At the ωB97M-V//ωB97X-D3(BJ) level, the gas-phase ion-pair formation e⁻ + AsO2Cl → AsO2⁺ + Cl⁻ + e⁻ (remark: not checked against measurements) shows a thermochemical threshold at 0 K of 9.48 eV.
At the PBE0-D3(BJ)//ωB97X-D3(BJ) level, the gas-phase dissociative electron attachment e⁻ + HfMe(OMe) → HfMe⁻ + OCH3 (remark: not checked against measurements) shows a thermochemical threshold at 0 K of 4.77 eV.
According to r²SCAN-D4//ωB97X-D3(BJ), the gas-phase dissociative electron attachment e⁻ + SeMe(SiH3) → Se(SiH3) + CH3⁻ (remark: not checked against measurements) has a thermochemical threshold at 0 K of 2.58 eV.
According to ωB97M-V//ωB97X-D3(BJ), electron-impact polar dissociation of Li(O$_{2}$CH) gas to O$_{2}$CH⁻ + Li⁺ (remark: not checked against measurements) has a thermochemical threshold at 0 K of 7.25 eV.